First-principles data

With r2SCAN+rVV10, we obtain for a free-standing (101) film of 6 cation layers cut from tetragonal (P42/nmc) ZrO2 (indexed on a 3.6 × 3.6 × 5.2 Å cell, with 2 H2O taken up on each face, doped with 2 Gd for Zr and 1 O vacancy per 45 Å² cell, dopants in the middle layers) (remark: not checked against measurements; sensitive to the arrangement of H) a magnitude of the change in the vacuum-level step ΔE_vac due to doping of 0.38 eV. With r2SCAN on HSE06 geometries, we obtain for S on N's site next to a vacancy of N in wurtzite AlN in P63mc (charge -1, spin 1/2, about C1 symmetry, nucleus: N with 4 Al at 1.84 to 1.93 Å, 4.37 Å from the atom with the most spin) a CQ(¹⁴N) of -0.43 MHz and a spin density integrated over the atom's Voronoi cell of 0.039 electrons. With ωB97M-V//ωB97X-D3(BJ), we obtain for the gas-phase adduct of MoBr₄ with SiHCl₃ preceding the silylation step that forms Mo(SiCl₃)Br₃ and HBr (S = 1) (remark: not checked against measurements) a H − H(separated reactants) at 298 K of -8.8 kJ/mol. Calculations on the Sb–Pt complex (Sb(Si)–Pt(Si)) in diamond cubic Si (charge 0, spin 1/2, about Cs symmetry, nucleus: Si with 4 Si at 2.35 to 2.36 Å, 5.91 Å from the atom with the most spin, mean of 2 alike) with HSE06 yield a spin density integrated over the atom's Voronoi cell of 0.029 electrons, a s-projected spin magnetization within the atom's PAW sphere of 0.003 electrons, an integrated p spin density inside the atomic PAW sphere of 0.011 electrons and a Nd↑ − Nd↓ in the atom's PAW sphere of 0.001 electrons. With rev-vdW-DF2, we obtain for an antiparallel bilayer of GaSe-type InTe sliding from AbbA BaaB to AbbA CbbC stacking (site letters run upward through the stack, cations lowercase and anions uppercase) (remark: not checked against measurements) a unit-cell parameter frozen at the single-layer value of 4.324 Å. With ωB97X-D3(BJ), we obtain for the transition state of the gas-phase ligand exchange InF3 + Si(CH3)3(N(CH3)2) → In(N(CH3)2)F2 + SiF(CH3)3 (on the singlet surface) a d(In–F) of the breaking bond of 2.12 Å, a Mayer bond order of the breaking In–F bond of 0.33, a d(Si–N) of the breaking bond of 2.12 Å, a Mayer bond order of the breaking Si–N bond of 0.57, a d(In–N) of the forming bond of 2.09 Å and a forming-bond In-N Mayer BO of 0.64. Calculations on an O vacancy with added NH near the a-Al₂O₃/a-SiO₂ interface (z = 0.6 Å into amorphous Al₂O₃, with z = 0 at interface 1) with HSE06 (remark: one site in one model; this method missed its lab check) yield a one third of the trace of the 14N hyperfine tensor A, atom with the most spin, charge state +1 of 30.8 MHz. With LC-ωPBE-D3(BJ)/SMD//B3LYP-D4, we obtain for the wet-etch step in which liquid water breaks the Si-H bond of the silicon model cluster SiH(SiH₃)F-H (associative pathway in pure water, 3 extra explicit H2O) (remark: this method missed its lab check; in ωB97M-V/SMD it lies below a neighboring minimum, so is no barrier from that side) a first transition-state Gibbs energy referenced to infinitely separated reactants (silicon–oxygen bond formation and 2 hydrogen transfers, 25 °C) of 60.3 kJ/mol. With r2SCAN+rVV10 on rev-vdW-DF2 geometries, we obtain for an ordered monolayer of the alcohol C10H5F17O (R-OH → RO* + ½ H2, R = 1H,1H,2H,2H-perfluorodecyl) on pristine Pt(111) (coverage 3 molecules nm⁻², 1 per surface cell) (remark: this kind of calculation missed its lab check; such changes were mostly too negative) a WF shift vs. uncoated substrate of -0.25 eV. With RPBE + harmonic transition-state theory on rescaled r2SCAN geometries and vibrations, we obtain for interstitial O (Oᵢ) diffusion in Ni1 Si2 in Fm-3m, no. 225 (remark: not checked against measurements) a log₁₀ D (D in m²/s) at 100 °C of -18.0, a log₁₀ D (D in m²/s) at 400 °C of -12.9, a log₁₀ D (D in m²/s) at 800 °C of -10.5, a diffusion activation energy Q (from the slope of the Arrhenius plot at 400 °C) of 0.85 eV and a log10 D0 (D0 in m²/s, T = 400 °C) of -6.6. Calculations on CH₃CHCH(ads) → CH₂CHCH(ads) + H(ads) on Si-terminated Mo₅Si₃(110) with r2SCAN+rVV10//rev-vdW-DF2 (remark: the same calculation in rev-vdW-DF2 missed its lab check; a much lower path may exist) yield an activation barrier relative to the adsorbed reactant of 1.11 eV. With r2SCAN+rVV10, we obtain for ZrO₂:Ce (Pca2₁, Ce on 6.25% of cation sites) (uniform cation-plane-crossing switching path through Pbcm (oxygen crosses), (001) film, ε_biax = +2%, one quasirandom Zr₃₀Ce₂O₆₄ cell) (remark: this method missed its lab check; real films switch at far lower fields) an intrinsic coercive field from the maximum slope of the switching path, forward of 13.1 MV/cm and an intrinsic switching field from the maximum slope of the energy path, backward of 13.1 MV/cm. Calculations on Zr at the Mo(110)/TaN(0001) coincidence interface with Ta-terminated WC-type TaN (substitution at the most open Mo site, coverage one solute per 1.05 nm², 15 and 14 surface cells matched, relative rotation 0.4°, TaN strained 1.4% and -0.7%) with r2SCAN (remark: not checked against measurements; an idealized interface, with no sites tried inside the TaN) yield an energy change on moving the solute from a substitutional site in bulk Mo to the segregation site of 0.13 eV. Calculations on interstitial H (charge +1; 2.6 Å into the amorphous Al2O3 from the interface at the Ga face (0001) of GaN; nearest its centre are H at 0.0 Å, O at 1.0 Å and Al at 2.3 Å) in a stack of Al₂O₃/GaN(0001) with PBEsol on HSE06 geometries (remark: atoms' shifts narrowly missed their lab check; one small model of the interface; the glass has partly ordered) yield a defect-induced initial-state ΔEB(O 1s) for one atom at a distance of 1.0 Å from the defect center of 2.16 eV, a defect-induced initial-state ΔEB(Al 2p) for one atom at a distance of 2.3 Å from the defect center of 0.87 eV, a defect-induced initial-state ΔEB(Al 2p) for one atom at a distance of 2.4 Å from the defect center of 0.70 eV, a defect-induced initial-state O 1s binding-energy shift for one atom 2.4 Å from the defect center (lower-valued of 2 site types at that distance) of 0.46 eV, a change in O 1s binding energy on introducing the defect (initial-state model, single atom, higher in value of 2 kinds of site 2.4 Å from the defect centre) of 0.53 eV and a defect-induced initial-state ΔEB(O 1s) for one atom at a distance of 2.5 Å from the defect center of 0.34 eV. With r2SCAN ΔSCF on r2SCAN+rVV10 geometries, we obtain for an O atom (in COS; bonded to C, and to Hf of the surface; accepting an H bond from O) of reacted COS (turned into CHO2S (with OH from the slab, on Hf)) on HfO₂(-111) (monoclinic, hydroxylated, 2.3 terminal OH nm⁻² + 2.3 bridging OH nm⁻²) (adsorption density 0.76 nm⁻²) (remark: not checked against measurements; other products may be lower) a ΔBE(O 1s) vs. O bonded to C in COS(g) of -2.91 eV, a ΔBE_initial(O 1s) vs. O bonded to C in COS(g) of -1.15 eV and a screening contribution to the O 1s binding energy shift with respect to O bound to C in gaseous COS of -1.76 eV. With HSE06 + one-dimensional multiphonon theory, we obtain for interstitial H in Cu2O in Pn-3m (net spin 1 μB at charge 0 and 0 μB at charge -1, in a metastable form at charge -1) (remark: such values missed their lab check badly, and real capture can be far faster) a direct multiphonon-emission cross section for conduction-band electron capture at 300 K, q = 0 of 1.1e-16 cm², a direct multiphonon-emission cross section for conduction-band electron capture at 150 K, q = 0 of 8.4e-17 cm², a direct multiphonon-emission cross section for conduction-band electron capture at 450 K, q = 0 of 1.5e-16 cm², an electron trapping coefficient at 300 K via direct multiphonon emission, trap charge state 0 prior to capture of 1.4e-09 cm³/s and an Eσ for electron capture near 300 K, initial charge state q = 0 of 0.02 eV. Calculations on the aqueous cleavage of the Si-C bond of Si(OH)3-CF3 (a cluster model of a low-k film, as made or after a plasma) by water (3 further explicit waters, in pure water, associative path) with ωB97M-V/C-PCM//B3LYP-D4 (remark: this method missed its lab check) yield an overall free-energy barrier ΔG‡ (25 °C, largest climb from the reactants or any earlier minimum) of 100.6 kJ/mol and a log10(k_Eyring/s⁻¹) per bond at 25 °C in pure water of -4.8. Calculations on the gas-phase reaction Rh(allyl)3 → Rh(allyl)2 + allyl with a collision-limit estimate on CCSD(T)//PBE0-D3(BJ) (remark: not checked against measurements; the program warned about an electronic state) yield a log10 of an upper bound on the high-pressure rate constant in s⁻¹ at 300 °C of -0.9. Calculations on the Ta–Sr complex (Ta(Zr)–Sr(Zr)) in monoclinic ZrO₂ in P2₁/c, no. 14 (charge 0, spin 1/2, about C1 symmetry, nucleus: Zr with 7 O at 2.03 to 2.47 Å, 2.04 Å from the atom with the most spin) with HSE06 (remark: this charge is never the stable one) yield a ⁹¹Zr quadrupole coupling constant CQ of 29.8 MHz, a quadrupolar asymmetry parameter ηQ of 0.44, a spin density integrated over the atom's Voronoi cell of -0.018 electrons, a s-projected spin magnetization within the atom's PAW sphere of -0.003 electrons, an integrated p spin density inside the atomic PAW sphere of -0.001 electrons and a Nd↑ − Nd↓ in the atom's PAW sphere of -0.013 electrons. Calculations on the reaction MoOCl4* → MoOCl3* + Cl* on Si-terminated Mo3Si(110) precovered with 5.2 I per nm² (1.35 nm² cell) with harmonic transition-state theory on rev-vdW-DF2 (remark: this method missed its lab check on clean surfaces' barriers; any barrier to entering the layer is left out; only an estimate, as no saddle converged; may be too fast, as any rise to the separated fragments isn't counted) yield a log10 of the reactive sticking coefficient at 300 °C, neglecting site blocking by the layer of 0.0. With PBEsol ΔSCF on HSE06 geometries, we obtain for a Zn atom (bonded to 3 O at 1.98 to 2.23 Å and 1 Ga at 2.56 Å; 1.5 Å from the defect's centre; 6.5 Å into the amorphous InGa3Zn2O8 from the interface) at an O vacancy (charge 0; 6.5 Å into the amorphous InGa3Zn2O8 from the interface) in a stack of amorphous Al2O3 on amorphous InGa3Zn2O8 (remark: atoms' shifts narrowly missed their lab check; one small model of the interface) a Zn 2p BE shift (reference: mean peak position inside the amorphous InGa₃Zn₂O₈, defect absent) of 0.13 eV, an initial-state part of ΔEB(Zn 2p) w.r.t. the mean EB of interior sites in amorphous InGa₃Zn₂O₈ with the defect absent of 0.72 eV and a final-state relaxation component of the zinc 2p photoemission shift from the average line inside the amorphous InGa₃Zn₂O₈ before the defect is introduced of -0.59 eV. With r2SCAN on HSE06 geometries, we obtain for the Zr–N complex (Zr(Al)–N(O)) in alpha-Al₂O₃ (charge +1, spin 1/2, about C1 symmetry, nucleus: N with 3 Al at 1.91 to 2.05 Å and 1 Zr at 2.18 Å, part of the defect and with the most spin) a CQ(¹⁴N) of 5.80 MHz and a spin density integrated over the atom's Voronoi cell of 0.797 electrons. With ωB97M-V//ωB97X-D3(BJ), we obtain for an intermediate of the gas-phase insertion NbF5 + SiHCl → Nb(SiHClF)F4 (singlet, with both the old and the new bonds, off the path) (remark: not checked against measurements) a H − H(separated reactants) at 298 K of -82.9 kJ/mol. Calculations on gaseous SnF4(thf) (name: tetrafluoro(tetrahydrofuran)tin) with binary-encounter-Bethe (BEB) theory on G0W0 levels//ωB97X-D3(BJ) (remark: not checked against measurements) yield an electron-impact TICS at 200 eV of 16.3 Å², an electron-impact TICS at 500 eV of 10.2 Å² and an electron-impact TICS at 1000 eV of 6.37 Å². Calculations on the reaction Al(CH3)F2* → Al(CH3)F* + F* on Rh(100) with rev-vdW-DF2 (remark: this method missed its lab check) yield an activation barrier relative to the adsorbed reactant of 0.85 eV and an energy of the activated complex relative to the reactant in the gas phase of -0.38 eV. With PBEsol on HSE06 geometries, we obtain for Pd at the Zn position (Pd(Zn)) in wurtzite ZnO in P6₃mc, no. 186 (charge -1, spin 1/2, about Cs symmetry, nucleus: O with 4 Zn at 1.98 to 1.99 Å, 3.09 Å from the atom with the most spin) a ¹⁷O hyperfine coupling (Axx + Ayy + Azz)/3 of -29.9 MHz, an anisotropic ¹⁷O hyperfine coupling constant b (A∥ = a + 2b) of -3.77 MHz, an e²qQ/h for ¹⁷O of 0.57 MHz and a spin density integrated over the atom's Voronoi cell of 0.029 electrons. Calculations on Mn at the Ga position (Mn(Ga)) in luzonite Ga₃AlAs₄ in P-43m, no. 215 (chemically ordered alloy) with r2SCAN yield an unpaired electron number in the q = 0 state of 4, an unpaired electron number in the q = -1 state of 5, a local magnetic moment on the Mn atom in charge state 0, within its PAW sphere of 3.95 μB and a local magnetic moment on the Mn atom in charge state -1, within its PAW sphere of 4.24 μB. With r2SCAN+rVV10, we obtain for an F atom (bonded to 2 Ti of the surface) of reacted MoF6 (split into F4MoO (with O from the slab, on O and Ti) and 2 × F (on Ti)) on clean rutile TiO₂(110) (adsorption density 0.87 nm⁻²) (remark: other products may be lower) a fluorine–titanium bond distance to the surface of 1.98 Å and a height above the topmost non-hydrogen atom of the adsorbate-free surface of -0.1 Å. Calculations on the 108 O atoms in amorphous In-Ga-O with In:Ga = 2:1 (melt-quench model no. 3, without defects) with r2SCAN (remark: such values missed their lab check; a learned potential made the glass) yield an average magnitude of the ¹⁷O quadrupole coupling constant C_Q over all O atoms of 3.56 MHz, a mean absolute value of C_Q (e²qQ/h) for ¹⁷O at the 52 sites bound to 3 metal centres of 4.76 MHz and a mean absolute value of C_Q (e²qQ/h) for ¹⁷O at the 54 sites bound to 4 metal centres of 2.46 MHz. With ωB97X-D3(BJ), we obtain for the protolytic cleavage of a ligand from ZrCl₄ by (CH₃)₂NNH₂ yielding Zr(CH₃N(CH₃)NH)Cl₃ and HCl in the gas phase a molar reaction entropy ΔrS at T = 298 K and p = 1 bar of -21.7 J/(mol K) and a reaction zero-point energy change ΔE_ZPE of -12.7 kJ/mol. Calculations on CH3OH adsorbed on Mo(321) precovered with 6.3 Br per nm² (1.11 nm² cell) with optB88-vdW//rev-vdW-DF2 (remark: the same calculation in rev-vdW-DF2 missed its lab check on clean surfaces) yield a binding energy to the surface (negative if bound) of -0.81 eV and an E_ads − E_ads(clean surface), positive if weaker of 0.24 eV. With r2SCAN, we obtain for an added Zr atom in ZrAl in Cmcm (having taken the site of one Al, which it pushed off) (remark: may depend on the cell's size; another form may be the real one) an Ω_rel (supercell size: 192 sites) of 28.2 Å3 and a separation between the defect atom and its nearest Al neighbour of 2.81 Å.